First-principles data

1. 2H Cu3Al martensite, in the setting with a < b: RPBE (remark: not checked against measurements) (ħω_p,a)² 75.3 eV², squared Drude plasma frequency (ħω_p)² along b 56.2 eV², cc component of the squared intraband plasma frequency, (ħω_p,cc)² 58.8 eV²
2. Zr-Al compound Zr3Al [Pm-3m]: RPBE (remark: not checked against measurements) squared intraband plasma frequency in energy units, ħ²ω_p² 12.8 eV²
3. HfMo2 [Fd-3m]: r²SCAN (remark: not checked against measurements) squared intraband plasma frequency in energy units, ħ²ω_p² 26.5 eV²
4. antifluorite Rh2As: GGA-PBEsol (remark: not checked against measurements) squared intraband plasma frequency in energy units, ħ²ω_p² 39.3 eV²